Zn$_{4}$CuCr$_{3}$ in Im-3m by PBE => mean atomic volume 14.1 Å3/atom